First-principles data

According to PBEsol+DMFT, rhombohedral NiV<sub>3</sub>Hf<sub>2</sub> (No. 166) has a maximum long-time d-shell magnetic moment in the paramagnetic phase of 0.277 Bohr magnetons, a max. instantaneous d moment of 1.928 Bohr magnetons and a mass enhancement factor of 1.267. At the PBEsol+DMFT level, cubic RhSbSe (No. 198) shows a maximum long-time d-shell magnetic moment in the paramagnetic phase of 0.000 Bohr magnetons and a max. instantaneous d moment of 1.159 Bohr magnetons. At the PBEsol+DMFT level, cubic IrMnHf<sub>2</sub> (No. 225) shows a maximum long-time d-shell magnetic moment in the paramagnetic phase of 0.120 Bohr magnetons, a max. instantaneous d moment of 1.740 Bohr magnetons and a mass enhancement factor of 1.158. At the PBEsol+DMFT level, orthorhombic Pb<sub>5</sub>SnFe<sub>6</sub> (No. 44) shows a maximum long-time d-shell magnetic moment in the paramagnetic phase of 1.997 Bohr magnetons, a max. instantaneous d moment of 2.424 Bohr magnetons and a mass enhancement factor of 5.333. At the PBEsol+DMFT level, SrRhGa (P4/nmm) (+1.5% biaxial strain in the (001) plane, other dimensions held) shows a maximum long-time d-shell magnetic moment in the paramagnetic phase of 0.026 Bohr magnetons, a max. instantaneous d moment of 1.115 Bohr magnetons and a mass enhancement factor of 1.031. At the PBEsol+DMFT level, Zr2RuIn (P4/mmm) shows a maximum long-time d-shell magnetic moment in the paramagnetic phase of 0.058 Bohr magnetons, a max. instantaneous d moment of 1.492 Bohr magnetons and a mass enhancement factor of 1.028. At the PBEsol+DMFT level, monoclinic CoMnAs<sub>4</sub> (No. 10) shows a maximum long-time d-shell magnetic moment in the paramagnetic phase of 0.833 Bohr magnetons, a max. instantaneous d moment of 1.999 Bohr magnetons and a mass enhancement factor of 1.853. According to PBEsol+DMFT, tetragonal SnNiSrN (No. 129) has a maximum long-time d-shell magnetic moment in the paramagnetic phase of 0.000 Bohr magnetons, a max. instantaneous d moment of 0.612 Bohr magnetons and a mass enhancement factor of 1.011.